Simulation summary

At the r2SCAN+rVV10 level, Fe1 O5 Sr4 in Cmcm shows a ρ_calc of 5.00 g/cm^3 and an atomisation energy per atom of 5.40 eV per atom. At the r2SCAN+D4 level, CSCl6 in P-1 shows a ρ_calc of 2.18 g/cm^3 and an energy above the lowest-energy combination of other phases of 102 meV per atom.